DFT results

## MnAu7 [I4/mmm], neutral Mn-on-Au antisite (site 2 of 3), 32-atom cell
HSE06 results
average DOS within approximately ±0.4 eV of the Fermi level: 0.255 states/eV per atom
spin polarisation of the electronic states near the Fermi level: 2.36 %
net spin magnetic moment per cell: 4.439 Bohr magnetons
maximum local spin moment: 4.628 Bohr magnetons

## Pt2Pd2Sn [C2/m]
HSE06 results
remark: doubtful: it includes the strain energy of another functional's geometry
ΔH_f: -0.5 eV/atom

## intermetallic Au2AgSn [P4/mmm, no. 123], neutral Au-on-Ag antisite (Au_Ag), 32 atoms per supercell
r2SCAN results
average outward breathing displacement of the defect's nearest neighbours: 0.006 angstrom
maximum atomic displacement in the host lattice: 0.032 angstrom

## Mg2AgInSe4 (magnesium silver indium selenide) [I-42m, no. 121]
r2SCAN results
lattice constant a: 6.076 angstrom
lattice parameter c: 11.77 angstrom

## Hf2Pt9Bi [P4/mmm], neutral Pt vacancy (site 1 of 4), 24-atom cell
PBEsol results
average DOS within approximately ±0.4 eV of the Fermi level: 0.436 states/eV per atom

## BaRhZn2 [R3m]
r2SCAN results
elastic tensor component C13: 24.92 GPa
elastic tensor component C33: 85.32 GPa
elastic tensor component C44: 9.96 GPa
Poisson's ratio (Hill): 0.354
isotropic aggregate V_P: 3.531 km/s
transverse sound velocity v_t of the polycrystalline aggregate: 1.678 km/s

## PbBPO5 [P3121], neutral P interstitial, 24-atom cell
r2SCAN results
net spin magnetic moment per cell: 1 Bohr magnetons
maximum local spin moment: 0.143 Bohr magnetons

## intermetallic Hf6RuGa2 [P-62m, no. 189], Cd-on-Ga substitution (Cd_Ga), on 1 of 6 sublattice sites
SCAN+rVV10 results
remark: doubtful: it includes the strain energy of another functional's geometry
substitution energy E_sub: 1.5 eV